{"formula": "BeZnS2", "sg": "Pmc21", "xc": "optB88-vdW", "computed VBM–CBM gap [eV]": 3.2}
{"formula": "FrRbAg₂Te₂", "sg": "P3̄m1", "xc": "r²SCAN+SOC", "computed VBM–CBM gap [eV]": 0.7}
{"formula": "Ba₂Lu₂O₅", "sg": "P4/mmm", "case": "+3% biaxial strain in (001), no Poisson relaxation", "xc": "HSE06 hybrid DFT", "computed VBM–CBM gap [eV]": 3.4}
{"formula": "Pt₃In₂Cu", "sg": "P3̄m1", "xc": "DFT (PBEsol)", "volume [Å^3/atom]": 16}
{"formula": "La2CuAu", "sg": "R-3m", "case": "on the lattice of La2PtAu", "xc": "r2SCAN meta-GGA", "DOS near EF (about ±0.2 eV) [states/eV per atom]": 1.674, "average band velocity magnitude at EF [10⁵ m/s]": 2.014, "polarization-averaged intraband plasma energy [eV]": 2.938, "in-plane Drude plasma frequency [eV]": 2.698, "c-axis Drude plasma frequency [eV]": 3.368, "ρ × λ (directional average) [10⁻¹⁶ Ω m²]": 17.44}
{"formula": "SrCdCu₄O₆", "sg": "Pmm2", "case": "+3.6% biaxial strain in (001), no Poisson relaxation", "xc": "rMS-RPBEl", "DOS near EF (about ±0.4 eV) [states/eV per atom]": 0.310}
{"formula": "LaYTl₂Te₃S", "sg": "Pm", "xc": "PET-MAD-S 1.6 (machine-learned potential)", "Hill shear modulus [GPa]": 16.32, "Young's modulus (Voigt–Reuss–Hill average) [GPa]": 40.66, "ω_max(Γ) of the simulation cell [1/cm]": 213.0, "energy of mixing ΔE_mix (reference states: LaYTl₂S₄ and LaYTl₂Te₄, both in space group P2/m) [meV atom⁻¹]": 14.34, "Voigt-Reuss-Hill Poisson ratio ν_VRH": 0.245, "longitudinal acoustic velocity (polycrystalline average) [km s⁻¹]": 2.789}
{"formula": "FeO2", "sg": "P42nm", "case": "-0.8% uniaxial strain along [100]", "xc": "PBEsol+DMFT", "largest screened d-shell local moment in the paramagnetic phase [Bohr magnetons]": 1.953, "largest instantaneous d-shell moment m_inst [Bohr magnetons]": 2.385, "quasiparticle mass enhancement": 4.713}
{"formula": "HfSnO₄", "sg": "P2/c", "xc": "DFT (PBEsol)", "Hill shear modulus [GPa]": 47.55, "Young's modulus (Voigt–Reuss–Hill average) [GPa]": 130.6, "Voigt-Reuss-Hill Poisson ratio ν_VRH": 0.373, "longitudinal acoustic velocity (polycrystalline average) [km s⁻¹]": 5.704, "shear sound speed (polycrystalline) [km s⁻¹]": 2.564}
{"formula": "Cs₂TlInTe₂", "sg": "Pm", "case": "superlattice with 2/2 periodicity", "xc": "r2SCAN meta-GGA", "formation energy [eV/atom]": -0.8}
{"formula": "Pb", "sg": "Fm-3m", "xc": "DFT (PBEsol)", "Voigt-Reuss-Hill Poisson ratio ν_VRH": 0.381, "longitudinal acoustic velocity (polycrystalline average) [km s⁻¹]": 2.346, "shear sound speed (polycrystalline) [km s⁻¹]": 1.030, "θD from elastic constants [K]": 111.3, "measured": "Poisson's ratio 0.44 (fcc), longitudinal speed of sound 2160 m/s (293 K), transverse speed of sound 0.7 km/s (isotropic), Debye temperature 88 K (fcc)"}
{"formula": "Y2HfInN", "sg": "P4/mmm", "xc": "r2SCAN meta-GGA", "DOS near EF (about ±0.2 eV) [states/eV per atom]": 0.696, "polarization-averaged intraband plasma energy [eV]": 3.896, "in-plane Drude plasma frequency [eV]": 4.134, "c-axis Drude plasma frequency [eV]": 3.371, "ρ × λ (directional average) [10⁻¹⁶ Ω m²]": 13.69, "in-plane ρλ product [10⁻¹⁶ Ω m²]": 12.42}